With r2SCAN+rVV10, we obtain for the Ir(111)/double-layer graphene coincidence interface containing Ti (one solute atom per 0.83 nm², matched at 13:16 surface cells, rotated by 13.9°, graphene strained by -0.5% and -0.5%) (remark: not checked against measurements; an idealized interface, with no sites tried inside the graphene) a surface segregation energy, substitutional solute in bulk Ir to the Ir fracture surface, negative if bound of -0.54 eV. With r²SCAN, we obtain for Ni at the coincidence heterointerface of Ir(111) on Si-terminated 3C-SiC(111) (one solute atom per 0.77 nm², matched at 4:3 surface cells, rotated by 30°, SiC strained by 1.9% and 1.9%) (remark: not checked against measurements; an idealized interface, with no sites tried inside the SiC; the conductor would break within itself first; includes a transfer of charge that parted faces wouldn't have) a free-surface segregation energy of a substitutional solute in bulk iridium, segregated to the SiC fracture surface (negative if bound) of 0.09 eV.